Simulation summary

InGa2BSb4 in R3m; MS1; density of states within about 0.2 eV of the Fermi level 0.065 states/eV per atom